DFT results

We ran r2SCAN+D4 on LuO(OH)·H$_{2}$O (P2$_{1}$) and found that its E$_{form}$ is -2.07 eV per atom.